Simulation summary

bare, unpassivated (1̄11) surface of the monoclinic polymorph of HfO₂, N atom (bonded to H and 2 Si, and to Hf of the surface) of intact adsorbed SiMe3(NHSiMe3), coverage 0.76 per nm²; r2SCAN ΔSCF on r2SCAN+rVV10 geometries (remark: its lab check passed, but had no case like this; at best metastable, as a reacted form is lower); N 1s XPS peak position on a binding-energy scale zeroed at the adsorbate-free surface's vacuum level and calibrated with one measured line: 403.73 eV